Within rev-vdW-DF2, MgCd3Sb8Si2Br16 (space group P3m1) is found to have a computed energy gap of 0.5 eV.
Al3O4(OH) (space group P1) was studied in DD-r2SCANH, where its computed energy gap equals 9.4 eV.
As measured, LaGaO3 (Pnma) has a band gap of 4.4 eV (orthorhombic perovskite). orthorhombic perovskite lanthanum gallate was studied in DD-RSH-CAM with spin-orbit coupling, where its computed energy gap equals 6.5 eV.
BiPdO₄ (space group Cmmm) was studied in r2SCAN meta-GGA, where its computed energy gap equals 0.0 eV.